PBEsol gives Ba4Te3O (Pm-3m) a B0 of 35 GPa.
PET-OMat-S (machine-learned potential) gives tetragonal AlGa₂LaMg (I4̄m2) a B0 of 61 GPa.
PET-MAD-S 1.6 (machine-learned potential) gives cubic InLiMoOs (F4̄3m) a B0 of 167 GPa.
SevenNet-0 (machine-learned potential) gives tetragonal Al₄Cr₅Si (P4/mmm) a B0 of 187 GPa.
HSE12 predicts that Nb2CSi (P63/mmc) has a B0 of 234 GPa.
HSE06 gives TiIn3 (I4/mmm) a B0 of 84 GPa.
PBEsol gives orthorhombic Al₂SrTe₄ (Cccm) a B0 of 27 GPa.
HSE06 predicts that W2NiAl3 (R-3m) has a B0 of 212 GPa.
PBEsol gives Ga5AlPAs5 (P3m1) a B0 of 72 GPa.
PBEsol gives trigonal AlF₆K₂ (P3̄m1) a B0 of 29 GPa.
MACE-MPA-0 (machine-learned potential) predicts that orthorhombic Al₂Ir₂Nb₃NiZn (Amm2) has a B0 of 176 GPa.
GFN1-xTB (tight binding) gives trigonal C₆Si₅W (P3m1) a B0 of 195 GPa.
PBEsol gives Ag4Au4Ge (I4/mmm) a B0 of 135 GPa.
PET-OMAD-S (machine-learned potential) gives triclinic Cd₂SSe₄TeZn₄ (P1) a B0 of 57 GPa.
PET-MAD-S 1.6 (machine-learned potential) gives tetragonal AgIn₂PSe₂ (I4̄m2) a B0 of 53 GPa.
PET-MAD-S 1.6+D3(BJ) (machine-learned potential) gives monoclinic Ge₂P₆SiZn₃ (C2) a B0 of 80 GPa.
MACE-MPA-0 (machine-learned potential) gives monoclinic C₄Si₃Ti (Cm) a B0 of 184 GPa.
PBEsol gives trigonal CaCu₂Ge₂Sc (P3̄m1) a B0 of 79 GPa.
GFN1-xTB (tight binding) gives Ge3Si2C (P3m1) a B0 of 86 GPa.
PET-OMAD-S (machine-learned potential) predicts that SrP4 (P21/c) has a B0 of 43 GPa.
PET-OMat-S (machine-learned potential) gives monoclinic CoNi₃Pd₂Pt₂ (C2/m) a B0 of 183 GPa.
PET-MAD-S 1.6 (machine-learned potential) predicts that orthorhombic Ge₂Si₂TiZr (F222) has a B0 of 112 GPa.
PBEsol predicts that trigonal trimagnesium diphosphide (P3̄m1) has a B0 of 64 GPa.
PBEsol gives RbAgH2I4 (I222) a B0 of 11 GPa.